- Pu-Zn-Ga compound PuZnGa (Imma): HSE06 (remark: doubtful: it includes the strain energy of another functional's geometry) formation energy referenced to the Fd-3m phases of PuZn2 and PuGa2 -108.7 meV atom⁻¹